First-principles data

- Tl₃FrCl₄ [Cmmm]: r2SCAN+rVV10 Tl 6s orbital occupancy per atom 1.9, occupied Tl 6s band centre relative to the VBM -3.42 eV, Tl 6p orbital occupancy per atom 0.7, Cl 3p orbital occupancy per atom 5.5, occupied Cl 3p band centre relative to the VBM -1.78 eV
- Tl4UO2(PO4)2 [P42/nmc]: r²SCAN U 5f orbital occupancy per atom 2.5, occupied U 5f band centre relative to the VBM -2.24 eV, P 3p orbital occupancy per atom 1.1, occupied P 3p band centre relative to the VBM -5.00 eV, O 2p orbital occupancy per atom 4.8, occupied O 2p band centre relative to the VBM -2.75 eV
- C18H8N5S2 [P21/m]: r2SCAN+rVV10 S 3p orbital occupancy per atom 3.2, E_F-referenced center of mass of the occupied S 3p partial DOS -5.60 eV
- SnInRh₃S₂ [R-3m]: r²SCAN Rh 4d orbital occupancy per atom 8.2, E_F-referenced center of mass of the occupied Rh 4d partial DOS -3.08 eV, In 5s orbital occupancy per atom 1.2, E_F-referenced center of mass of the occupied In 5s partial DOS -5.97 eV, In 5p orbital occupancy per atom 1.8, Sn 5s orbital occupancy per atom 1.5
- BaAs₂S₄ [P2₁/c]: r2SCAN+rVV10 Ba 5p orbital occupancy per atom 6.0, occupied Ba 5p band centre relative to the VBM -12.35 eV, As 4s orbital occupancy per atom 1.8, occupied As 4s band centre relative to the VBM -10.26 eV, As 4p orbital occupancy per atom 2.7, S 3p orbital occupancy per atom 4.7
- Cu₂AgAsTe₄ [I-42m]: r2SCAN+rVV10 Ag 4d orbital occupancy per atom 9.8, E_F-referenced center of mass of the occupied Ag 4d partial DOS -4.39 eV, Cu 3d orbital occupancy per atom 9.8, E_F-referenced center of mass of the occupied Cu 3d partial DOS -2.74 eV, As 4s orbital occupancy per atom 1.7, E_F-referenced center of mass of the occupied As 4s partial DOS -12.16 eV
- AlY₂ [Pnma]: r²SCAN Y 4d orbital occupancy per atom 2.0, E_F-referenced center of mass of the occupied Y 4d partial DOS -1.46 eV, Al 3p orbital occupancy per atom 2.5, E_F-referenced center of mass of the occupied Al 3p partial DOS -1.72 eV
- apatite-type La₃Ba₂Si₃O₁₂F: r²SCAN Si 3p orbital occupancy per atom 0.9, occupied Si 3p band centre relative to the VBM -3.38 eV, O 2p orbital occupancy per atom 5.1, occupied O 2p band centre relative to the VBM -1.83 eV, F 2p orbital occupancy per atom 5.5, occupied F 2p band centre relative to the VBM -3.76 eV
- Sn₄ZnPd₃Y₂ [P-4m2]: r²SCAN Sn 5s orbital occupancy per atom 1.4, E_F-referenced center of mass of the occupied Sn 5s partial DOS -7.94 eV, Sn 5p orbital occupancy per atom 3.0, E_F-referenced center of mass of the occupied Sn 5p partial DOS -3.15 eV
- KCsGeBr₄ [I4mm]: r2SCAN+rVV10 Ge 4p orbital occupancy per atom 1.7, Br 4p orbital occupancy per atom 5.5, occupied Br 4p band centre relative to the VBM -2.85 eV
- IrNi₂Nb [Pmmn]: r²SCAN Nb 4d orbital occupancy per atom 4.3, E_F-referenced center of mass of the occupied Nb 4d partial DOS -3.48 eV, Ni 3d orbital occupancy per atom 8.8, E_F-referenced center of mass of the occupied Ni 3d partial DOS -2.20 eV, Ir 5d orbital occupancy per atom 8.0, E_F-referenced center of mass of the occupied Ir 5d partial DOS -3.69 eV
- ZnCu₇ [Fm-3m]: r²SCAN Cu 3d orbital occupancy per atom 9.8, E_F-referenced center of mass of the occupied Cu 3d partial DOS -3.12 eV, Zn 3d orbital occupancy per atom 10, E_F-referenced center of mass of the occupied Zn 3d partial DOS -7.76 eV
- Co₅V₂Ta [I4/mmm]: r²SCAN Ta 5d orbital occupancy per atom 4.2, E_F-referenced center of mass of the occupied Ta 5d partial DOS -3.04 eV, V 3d orbital occupancy per atom 4.0, E_F-referenced center of mass of the occupied V 3d partial DOS -1.97 eV, Co 3d orbital occupancy per atom 7.7, E_F-referenced center of mass of the occupied Co 3d partial DOS -2.59 eV
- HfPu₂Li₃Se₆ [C2/m]: r²SCAN Pu 6d orbital occupancy per atom 2.0, Pu 5f orbital occupancy per atom 5.5, E_F-referenced center of mass of the occupied Pu 5f partial DOS -0.94 eV, Hf 5d orbital occupancy per atom 2.6, Se 4p orbital occupancy per atom 4.7, E_F-referenced center of mass of the occupied Se 4p partial DOS -3.82 eV
- Rb3OBr [Pnma]: r2SCAN+rVV10 Rb 4p orbital occupancy per atom 6.0, occupied Rb 4p band centre relative to the VBM -11.20 eV, O 2p orbital occupancy per atom 5.4, occupied O 2p band centre relative to the VBM -0.22 eV, Br 4p orbital occupancy per atom 5.8, occupied Br 4p band centre relative to the VBM -3.76 eV
- WTaO₅ [C2/c]: r2SCAN+U Ta 5d orbital occupancy per atom 2.3, occupied Ta 5d band centre relative to the VBM -4.85 eV, W 5d orbital occupancy per atom 3.2, occupied W 5d band centre relative to the VBM -4.35 eV, O 2p orbital occupancy per atom 4.9, occupied O 2p band centre relative to the VBM -3.67 eV
- AgTaHf₂ [P4/mmm]: r²SCAN Hf 5d orbital occupancy per atom 3.1, E_F-referenced center of mass of the occupied Hf 5d partial DOS -1.95 eV, Ta 5d orbital occupancy per atom 3.9, E_F-referenced center of mass of the occupied Ta 5d partial DOS -2.02 eV, Ag 4d orbital occupancy per atom 9.7, E_F-referenced center of mass of the occupied Ag 4d partial DOS -5.58 eV
- YPbRbO₃ [P2₁/m]: r2SCAN+rVV10 Rb 4p orbital occupancy per atom 5.9, occupied Rb 4p band centre relative to the VBM -10.07 eV, Pb 6s orbital occupancy per atom 1.7, occupied Pb 6s band centre relative to the VBM -5.76 eV, Pb 6p orbital occupancy per atom 1.2, occupied Pb 6p band centre relative to the VBM -2.33 eV
- KRbSiOSeS [P-1]: r2SCAN+rVV10 Rb 4p orbital occupancy per atom 6.0, occupied Rb 4p band centre relative to the VBM -10.03 eV, K 3p orbital occupancy per atom 6.0, occupied K 3p band centre relative to the VBM -13.05 eV, Si 3p orbital occupancy per atom 1.5, occupied Si 3p band centre relative to the VBM -5.23 eV
- Bi₂PdNi [P-3m1]: r²SCAN Bi 6p orbital occupancy per atom 3.2, E_F-referenced center of mass of the occupied Bi 6p partial DOS -3.40 eV
- Ti₄Am₄O₉S₄ [Cm]: r²SCAN Am 6d orbital occupancy per atom 1.2, E_F-referenced center of mass of the occupied Am 6d partial DOS -4.83 eV, Am 5f orbital occupancy per atom 6.4, E_F-referenced center of mass of the occupied Am 5f partial DOS -0.80 eV, Ti 3d orbital occupancy per atom 2.1, E_F-referenced center of mass of the occupied Ti 3d partial DOS -4.89 eV
- Al₄CoLa [Cmcm]: r²SCAN Al 3p orbital occupancy per atom 2.1, E_F-referenced center of mass of the occupied Al 3p partial DOS -3.06 eV
- AlZnMg₂ [Amm2]: r²SCAN Zn 3d orbital occupancy per atom 10, E_F-referenced center of mass of the occupied Zn 3d partial DOS -7.75 eV, Al 3p orbital occupancy per atom 3.4, E_F-referenced center of mass of the occupied Al 3p partial DOS -3.06 eV
- PtIrGe₂ [Pmn2₁]: r²SCAN Ir 5d orbital occupancy per atom 8.1, E_F-referenced center of mass of the occupied Ir 5d partial DOS -3.19 eV, Pt 5d orbital occupancy per atom 8.9, E_F-referenced center of mass of the occupied Pt 5d partial DOS -4.32 eV, Ge 4s orbital occupancy per atom 1.4, E_F-referenced center of mass of the occupied Ge 4s partial DOS -9.51 eV